crystal, space group, case, functional, remark, result, measured
BiScO3, Pnma, at 300 K, r2SCAN, -, lattice thermal conductivity κL in the a direction 2.7 W m⁻¹ K⁻¹; lattice thermal conductivity along the b axis 2.7 W m⁻¹ K⁻¹; lattice thermal conductivity κl in the c direction 2.8 W m⁻¹ K⁻¹, -
Sr2MnHfSe5, "Cmc21, #36", at 300 K, r2SCAN+rVV10, -, lattice thermal conductivity κL in the a direction 1.8 W m⁻¹ K⁻¹; lattice thermal conductivity along the b axis 0.76 W m⁻¹ K⁻¹; lattice thermal conductivity κl in the c direction 0.69 W m⁻¹ K⁻¹, -
SrFe3O(PO4)3, "P21/m, #11", at 600 K, r2SCAN+U, -, phononic part of the thermal conductivity 1.5 W m⁻¹ K⁻¹; κ_lat without phonon-isotope scattering 1.5 W m⁻¹ K⁻¹; lattice thermal conductivity at a grain size of 100 nm 1.4 W m⁻¹ K⁻¹; thermal diffusivity of the lattice 0.52 mm²/s; isochoric volumetric heat capacity 2.93 MJ/(m³ K); heat-capacity-weighted phonon–phonon linewidth in per cent of frequency 5.8, -
CrF4, "C2/c, #15", at 300 K, r2SCAN+U+rVV10, -, phononic part of the thermal conductivity 2.2 W m⁻¹ K⁻¹; κ_lat without phonon-isotope scattering 2.2 W m⁻¹ K⁻¹; lattice thermal conductivity at a grain size of 100 nm 2.0 W m⁻¹ K⁻¹; thermal diffusivity of the lattice 0.79 mm²/s; isochoric volumetric heat capacity 2.77 MJ/(m³ K); heat-capacity-weighted phonon–phonon linewidth in per cent of frequency 2.8, -
FeSn2(BO3)2, "C2/m, #12", at 300 K, r2SCAN+U+rVV10, -, phononic part of the thermal conductivity 2.5 W m⁻¹ K⁻¹; κ_lat without phonon-isotope scattering 2.5 W m⁻¹ K⁻¹; lattice thermal conductivity at a grain size of 100 nm 2.0 W m⁻¹ K⁻¹; thermal diffusivity of the lattice 1.1 mm²/s; isochoric volumetric heat capacity 2.23 MJ/(m³ K); heat-capacity-weighted phonon–phonon linewidth in per cent of frequency 3.5, -
Cu2ScInO4, "P-3m1, #164", at 300 K, r2SCAN, -, phononic part of the thermal conductivity 23 W m⁻¹ K⁻¹; κ_lat without phonon-isotope scattering 24 W m⁻¹ K⁻¹; lattice thermal conductivity at a grain size of 100 nm 11 W m⁻¹ K⁻¹; thermal diffusivity of the lattice 9.2 mm²/s; isochoric volumetric heat capacity 2.50 MJ/(m³ K); heat-capacity-weighted phonon–phonon linewidth in per cent of frequency 1.2, -
MgZn3Te4, I-42m, at 300 K, r2SCAN+rVV10, -, lattice thermal conductivity κL in the a direction 13 W m⁻¹ K⁻¹; lattice thermal conductivity along the b axis 13 W m⁻¹ K⁻¹; lattice thermal conductivity κl in the c direction 13 W m⁻¹ K⁻¹, -
Ba2ZnMoO6, Fm-3m, at 600 K, r2SCAN, -, phononic part of the thermal conductivity 2.2 W m⁻¹ K⁻¹; κ_lat without phonon-isotope scattering 2.2 W m⁻¹ K⁻¹; lattice thermal conductivity at a grain size of 100 nm 2.0 W m⁻¹ K⁻¹; thermal diffusivity of the lattice 0.76 mm²/s; isochoric volumetric heat capacity 2.94 MJ/(m³ K); heat-capacity-weighted phonon–phonon linewidth in per cent of frequency 6.6, -
BiCuO3, "Pnma, #62", at 600 K, r2SCAN, -, phononic part of the thermal conductivity 2.4 W m⁻¹ K⁻¹; κ_lat without phonon-isotope scattering 2.4 W m⁻¹ K⁻¹; lattice thermal conductivity at a grain size of 100 nm 1.9 W m⁻¹ K⁻¹; thermal diffusivity of the lattice 0.89 mm²/s; isochoric volumetric heat capacity 2.67 MJ/(m³ K); heat-capacity-weighted phonon–phonon linewidth in per cent of frequency 4.1, -
CaAu2(SO4)4, "C2/m, #12", at 300 K, r2SCAN, -, phononic part of the thermal conductivity 2.5 W m⁻¹ K⁻¹; κ_lat without phonon-isotope scattering 2.5 W m⁻¹ K⁻¹; lattice thermal conductivity at a grain size of 100 nm 2.1 W m⁻¹ K⁻¹; thermal diffusivity of the lattice 1.3 mm²/s; isochoric volumetric heat capacity 1.86 MJ/(m³ K); heat-capacity-weighted phonon–phonon linewidth in per cent of frequency 2.2, -
In3TeSe3, R-3, at 300 K, r2SCAN+rVV10, "metallic, and in good metals electrons carry most of the heat; the lattice part leaves out scattering by electrons, so may be too high", phononic part of the thermal conductivity 1.3 W m⁻¹ K⁻¹; κ_lat without phonon-isotope scattering 1.3 W m⁻¹ K⁻¹; lattice thermal conductivity at a grain size of 100 nm 0.89 W m⁻¹ K⁻¹; thermal diffusivity of the lattice 0.96 mm²/s; isochoric volumetric heat capacity 1.36 MJ/(m³ K); heat-capacity-weighted phonon–phonon linewidth in per cent of frequency 3.1, -
monazite-type LaAsO4, -, at 600 K, r2SCAN, -, phononic part of the thermal conductivity 1.6 W m⁻¹ K⁻¹; κ_lat without phonon-isotope scattering 1.6 W m⁻¹ K⁻¹; lattice thermal conductivity at a grain size of 100 nm 1.5 W m⁻¹ K⁻¹; thermal diffusivity of the lattice 0.58 mm²/s; isochoric volumetric heat capacity 2.72 MJ/(m³ K); heat-capacity-weighted phonon–phonon linewidth in per cent of frequency 4.9, -
NiScGaO4, Imma, at 600 K, r2SCAN+U, -, lattice thermal conductivity κL in the a direction 13 W m⁻¹ K⁻¹; lattice thermal conductivity along the b axis 14 W m⁻¹ K⁻¹; lattice thermal conductivity κl in the c direction 12 W m⁻¹ K⁻¹, -
CoTeO4, "P21/c, #14", at 600 K, r2SCAN+U, -, phononic part of the thermal conductivity 7.6 W m⁻¹ K⁻¹; κ_lat without phonon-isotope scattering 7.7 W m⁻¹ K⁻¹; lattice thermal conductivity at a grain size of 100 nm 5.8 W m⁻¹ K⁻¹; thermal diffusivity of the lattice 2.3 mm²/s; isochoric volumetric heat capacity 3.39 MJ/(m³ K); heat-capacity-weighted phonon–phonon linewidth in per cent of frequency 2.4, -
Ca2CoWO6, P21/c, at 300 K, r2SCAN+U, -, phononic part of the thermal conductivity 4.7 W m⁻¹ K⁻¹; κ_lat without phonon-isotope scattering 4.7 W m⁻¹ K⁻¹; lattice thermal conductivity at a grain size of 100 nm 3.5 W m⁻¹ K⁻¹; thermal diffusivity of the lattice 1.7 mm²/s; isochoric volumetric heat capacity 2.79 MJ/(m³ K); heat-capacity-weighted phonon–phonon linewidth in per cent of frequency 2.3, -
HfP2S6, "R3, #146", at 600 K, r2SCAN+rVV10, -, phononic part of the thermal conductivity 2.6 W m⁻¹ K⁻¹; κ_lat without phonon-isotope scattering 2.6 W m⁻¹ K⁻¹; lattice thermal conductivity at a grain size of 100 nm 1.8 W m⁻¹ K⁻¹; thermal diffusivity of the lattice 1.5 mm²/s; isochoric volumetric heat capacity 1.70 MJ/(m³ K); heat-capacity-weighted phonon–phonon linewidth in per cent of frequency 2.4, -
ordered AlSb0.5P0.5, "I-42d, #122", at 600 K, r2SCAN+rVV10, -, lattice thermal conductivity κL in the a direction 14 W m⁻¹ K⁻¹; lattice thermal conductivity along the b axis 14 W m⁻¹ K⁻¹; lattice thermal conductivity κl in the c direction 13 W m⁻¹ K⁻¹, -
rhombohedral Bi, "R-3m, #166", at 300 K, r2SCAN+rVV10, "metallic, and in good metals electrons carry most of the heat; the lattice part leaves out scattering by electrons, so may be too high", phononic part of the thermal conductivity 3.3 W m⁻¹ K⁻¹; κ_lat without phonon-isotope scattering 3.3 W m⁻¹ K⁻¹; lattice thermal conductivity at a grain size of 100 nm 2.6 W m⁻¹ K⁻¹; thermal diffusivity of the lattice 2.9 mm²/s; isochoric volumetric heat capacity 1.15 MJ/(m³ K); heat-capacity-weighted phonon–phonon linewidth in per cent of frequency 1.3, thermal conductivity = 8.1 W/(m K) (300 K)
LaGa3(BO3)4, "R32, #155", at 600 K, r2SCAN, -, phononic part of the thermal conductivity 2.7 W m⁻¹ K⁻¹; κ_lat without phonon-isotope scattering 2.8 W m⁻¹ K⁻¹; lattice thermal conductivity at a grain size of 100 nm 2.5 W m⁻¹ K⁻¹; thermal diffusivity of the lattice 0.78 mm²/s; isochoric volumetric heat capacity 3.53 MJ/(m³ K); heat-capacity-weighted phonon–phonon linewidth in per cent of frequency 3.8, -
ZnMnSnO4, "P4122, #91", at 300 K, r2SCAN+U, -, phononic part of the thermal conductivity 6.3 W m⁻¹ K⁻¹; κ_lat without phonon-isotope scattering 6.4 W m⁻¹ K⁻¹; lattice thermal conductivity at a grain size of 100 nm 3.5 W m⁻¹ K⁻¹; thermal diffusivity of the lattice 2.3 mm²/s; isochoric volumetric heat capacity 2.71 MJ/(m³ K); heat-capacity-weighted phonon–phonon linewidth in per cent of frequency 2.5, -
Mg5NiO6, "C2/m, #12", at 600 K, r2SCAN+U, -, lattice thermal conductivity κL in the a direction 13 W m⁻¹ K⁻¹; lattice thermal conductivity along the b axis 12 W m⁻¹ K⁻¹; lattice thermal conductivity κl in the c direction 13 W m⁻¹ K⁻¹, -
SrIn2Se2S2, "Cccm, #66", at 600 K, r2SCAN+rVV10, -, phononic part of the thermal conductivity 1.1 W m⁻¹ K⁻¹; κ_lat without phonon-isotope scattering 1.1 W m⁻¹ K⁻¹; lattice thermal conductivity at a grain size of 100 nm 0.90 W m⁻¹ K⁻¹; thermal diffusivity of the lattice 0.76 mm²/s; isochoric volumetric heat capacity 1.49 MJ/(m³ K); heat-capacity-weighted phonon–phonon linewidth in per cent of frequency 5.9, -
La2MgGeO6, "R-3, #148", at 300 K, r2SCAN, -, lattice thermal conductivity κL in the a direction 2.6 W m⁻¹ K⁻¹; lattice thermal conductivity along the b axis 2.6 W m⁻¹ K⁻¹; lattice thermal conductivity κl in the c direction 3.6 W m⁻¹ K⁻¹, -
MgCoGe2O6, "P-1, #2", at 600 K, r2SCAN+U, -, lattice thermal conductivity κL in the a direction 6.7 W m⁻¹ K⁻¹; lattice thermal conductivity along the b axis 4.6 W m⁻¹ K⁻¹; lattice thermal conductivity κl in the c direction 4.6 W m⁻¹ K⁻¹, -